Calculations on ML SnO in contact with ZrSiTe with r2SCAN+rVV10 with HSE06 band edges (remark: this method failed a lab check: a barrier's change between two contacts, against spectra) yield an electron barrier of 2.05 eV and a hole barrier of 1.93 eV.